(0001)-oriented strontium orthoarsenate surface (R-3m) | HSE06, as a correction to r2SCAN | electron affinity by HSE06 -0.48 eV | ionisation energy by HSE06 at the most stable face 5.68 eV
LaSi3N5 (P212121) | r2SCAN | volume 12 Å³ per atom